Simulation summary

r2SCAN on HSE06 geometries predicts that the chromium-germanium pair (Cr_{i}–Ge_{Si}) in Si (silicon) (charge +1, spin 5/2, about C2v symmetry, nucleus: Cr with 9 Si at 2.47 to 2.76 Å and 1 Ge at 2.78 Å, part of the defect and with the most spin) has a site spin magnetisation (Voronoi-cell integration) of 3.757 electrons.